Calculated properties

crystal; system; theory; remark; E_TS − E_IS, with the adsorbed state as initial state (IS) [eV]; TS energy relative to separated reactants [eV]; E(adsorbed products) − E(separated reactants) [eV]; reaction energy between isolated reactants and isolated products [eV]; energy cost of desorbing the volatile by-product [eV]
a-HfO2 (6.7 OH/nm²) after the reaction O-H* + Mo(NMe2)4 → O-Mo(NMe2)3* + HNMe2; reaction Mo(NMe2)3* + H2 → MoH(NMe2)2* + HNMe2, 1.19 nm² cell; r2SCAN+rVV10; "not checked against measurements; one patch of a glass that a learned potential made; the precursor's own reaction is doubtful"; 0.70; 0.58; -0.22; 0.56; 0.78